Calculated properties

When Cr4ZnGaC2 [P-6m2] is calculated with r²SCAN, the unscreened Drude plasma frequency ħω_p is 2.40 eV, the lowest of the three principal unscreened plasma energies is 1.00 eV, the lowest bulk plasmon energy is 13.59 eV, the quasi-static Q_LSPR (−ε1/ε2) at 633 nm is 0.08, the solar absorptance at zero transmittance is 45 % and the visible light transmission (VLT) through a 10 nm film is 26 %.
When monoclinic La2PtGe2 [C2/m] is calculated with r²SCAN, the unscreened Drude plasma frequency ħω_p is 1.94 eV, the lowest of the three principal unscreened plasma energies is 1.25 eV, the lowest bulk plasmon energy is 13.67 eV, the solar absorptance at zero transmittance is 53 %, the visible light transmission (VLT) through a 10 nm film is 29 % and the width of the energy range where the principal components of Re ε differ in sign is 0.00 eV.
When tetragonal Zr2Be2Al [P4/mbm] is calculated with r²SCAN, the unscreened Drude plasma frequency ħω_p is 3.35 eV, the lowest bulk plasmon energy is 16.62 eV, the solar absorptance at zero transmittance is 43 %, the visible light transmission (VLT) through a 10 nm film is 21 %, the width of the energy range where the principal components of Re ε differ in sign is 0.00 eV and the average imaginary part of the interband relative permittivity (800–2500 nm) is 31.
We ran r²SCAN on cubic Na3Si17 [Fd-3m] and found that its unscreened Drude plasma frequency ħω_p is 2.72 eV, its lowest bulk plasmon energy is 16.17 eV, its solar absorptance at zero transmittance is 60 %, its visible light transmission (VLT) through a 10 nm film is 61 % and its average imaginary part of the interband relative permittivity (800–2500 nm) is 12.
We ran r²SCAN on hexagonal SmPdAs [P63mc] and found that its unscreened Drude plasma frequency ħω_p is 1.63 eV, its lowest of the three principal unscreened plasma energies is 1.11 eV, its lowest bulk plasmon energy is 13.79 eV, its solar absorptance at zero transmittance is 52 %, its visible light transmission (VLT) through a 10 nm film is 23 % and its width of the energy range where the principal components of Re ε differ in sign is 0.00 eV.
We ran r²SCAN on orthorhombic CaNiSi2 [Cmcm] and found that its unscreened Drude plasma frequency ħω_p is 5.04 eV, its lowest of the three principal unscreened plasma energies is 4.09 eV, its lowest bulk plasmon energy is 16.01 eV, its quasi-static Q_LSPR (−ε1/ε2) at 633 nm is 0.06, its solar absorptance at zero transmittance is 45 % and its visible light transmission (VLT) through a 10 nm film is 41 %.
When orthorhombic Sb3Te [Pmm2] is calculated with r2SCAN+rVV10, the unscreened Drude plasma frequency ħω_p is 7.53 eV, the lowest of the three principal unscreened plasma energies is 6.31 eV, the lowest bulk plasmon energy is 5.31 eV, the quasi-static Q_LSPR (−ε1/ε2) at 633 nm is 1.7, the solar absorptance at zero transmittance is 15 % and the visible light transmission (VLT) through a 10 nm film is 17 %.
When rhombohedral TbAl3 [R-3m] is calculated with r²SCAN, the unscreened Drude plasma frequency ħω_p is 3.90 eV, the lowest of the three principal unscreened plasma energies is 3.79 eV, the lowest bulk plasmon energy is 15.03 eV, the solar absorptance at zero transmittance is 38 %, the visible light transmission (VLT) through a 10 nm film is 15 % and the width of the energy range where the principal components of Re ε differ in sign is 0.00 eV.
We ran r²SCAN on tetragonal BaAuGa2Ge [I4mm] and found that its unscreened Drude plasma frequency ħω_p is 4.65 eV, its lowest of the three principal unscreened plasma energies is 3.25 eV, its lowest bulk plasmon energy is 12.04 eV, its solar absorptance at zero transmittance is 42 %, its visible light transmission (VLT) through a 10 nm film is 21 % and its width of the energy range where the principal components of Re ε differ in sign is 0.00 eV.
When orthorhombic Pd6SiBi2 [Immm] is calculated with r²SCAN, the unscreened Drude plasma frequency ħω_p is 4.71 eV, the lowest of the three principal unscreened plasma energies is 3.68 eV, the quasi-static Q_LSPR (−ε1/ε2) at 633 nm is 0.50, the solar absorptance at zero transmittance is 36 %, the visible light transmission (VLT) through a 10 nm film is 28 % and the width of the energy range where the principal components of Re ε differ in sign is 0.00 eV.
We ran r²SCAN on tetragonal Ba2AuAl7 [P4mm] and found that its unscreened Drude plasma frequency ħω_p is 3.85 eV, its lowest of the three principal unscreened plasma energies is 3.07 eV, its lowest bulk plasmon energy is 12.00 eV, its quasi-static Q_LSPR (−ε1/ε2) at 633 nm is 0.02, its solar absorptance at zero transmittance is 40 % and its visible light transmission (VLT) through a 10 nm film is 19 %.
We ran r²SCAN on orthorhombic Ba4Ag3Ga [Pmm2] and found that its unscreened Drude plasma frequency ħω_p is 2.56 eV, its lowest of the three principal unscreened plasma energies is 1.37 eV, its lowest bulk plasmon energy is 8.11 eV, its quasi-static Q_LSPR (−ε1/ε2) at 633 nm is 0.64, its solar absorptance at zero transmittance is 43 % and its visible light transmission (VLT) through a 10 nm film is 49 %.
When rhombohedral Sr4MgGa2 [R-3m] is calculated with r²SCAN, the unscreened Drude plasma frequency ħω_p is 2.01 eV, the lowest of the three principal unscreened plasma energies is 1.95 eV, the lowest bulk plasmon energy is 10.03 eV, the solar absorptance at zero transmittance is 47 %, the visible light transmission (VLT) through a 10 nm film is 30 % and the width of the energy range where the principal components of Re ε differ in sign is 0.00 eV.
We ran r²SCAN on Y4SnN3 [P63/mmc] and found that its unscreened Drude plasma frequency ħω_p is 3.33 eV, its lowest of the three principal unscreened plasma energies is 1.50 eV, its lowest bulk plasmon energy is 12.90 eV, its quasi-static Q_LSPR (−ε1/ε2) at 633 nm is 0.25, its solar absorptance at zero transmittance is 51 % and its visible light transmission (VLT) through a 10 nm film is 53 %.
We ran r²SCAN on tetragonal Ca2Cu3ZnGa4 [P-4m2] and found that its unscreened Drude plasma frequency ħω_p is 6.37 eV, its lowest of the three principal unscreened plasma energies is 5.79 eV, its lowest bulk plasmon energy is 13.06 eV, its quasi-static Q_LSPR (−ε1/ε2) at 633 nm is 0.83, its solar absorptance at zero transmittance is 27 % and its visible light transmission (VLT) through a 10 nm film is 31 %.
When ScNiPdIn [F-43m] is calculated with r²SCAN, the unscreened Drude plasma frequency ħω_p is 5.57 eV, the lowest bulk plasmon energy is 5.15 eV, the quasi-static Q_LSPR (−ε1/ε2) at 633 nm is 0.29, the solar absorptance at zero transmittance is 41 %, the visible light transmission (VLT) through a 10 nm film is 38 % and the average imaginary part of the interband relative permittivity (800–2500 nm) is 24.